Within r²SCAN+rVV10, C8H4Br6 (C2/c) is found to have an effective mass of holes at 11° to the bc-plane normal of 2.5 m_e, a hole band mass in a direction inclined at 11° to [001] of 4.6 m_e and a hole effective mass along [010] of 6.8 m_e.
Within DFT (r2SCAN), Bi6O5F8 (P1) is found to have an a-axis hole effective mass of 5.9 m_e and a hole effective mass m_h* at 14° from [010] of 34 m_e.
Cs2RbSb2Cl9 (P-3m1) was studied in r²SCAN+rVV10, where its hole effective mass m_h* in the (001) plane equals 1.7 m_e and its hole effective mass along the c axis equals 0.53 m_e.
Within r²SCAN+rVV10, RbYCl₄ (C2/c, No. 15) is found to have a hole effective mass at 16° from the a axis of 1.8 m_e, a hole effective mass along [010] of 7.0 m_e and a valence-band hole effective mass at an angle of 16° to the reciprocal axis c* of 10 m_e.
Within r²SCAN+U, Na₃Ni₂RuO₆ (C2/m, No. 12) is found to have an a-axis hole effective mass of 1.4 m_e and a hole effective mass along [010] of 1.4 m_e.
RaSrF4 (I41/amd) was studied in DFT (r2SCAN), where its hole effective mass m_h* in the (001) plane equals 2.9 m_e.
Within r²SCAN+rVV10, Tl₉GdTe₆ (I4/m, No. 87) is found to have a hole effective mass m_h* in the (001) plane of 0.40 m_e and a hole effective mass along the c axis of 0.32 m_e.
CsRb₂I₃ (P3̄m1, No. 164) was studied in r²SCAN+rVV10, where its hole effective mass m_h* in the (001) plane equals 2.6 m_e and its hole effective mass along the c axis equals 3.0 m_e.